Computed values

- barium magnesium nitride (BaMg2N2) in #10, (110) surface plane, slab thickness = 5.4 Å: PBE (remark: doubtful: the cells may differ in a second way, such as a distortion that only some of them made, so their differences needn't come from the stated change) work function 2.36 eV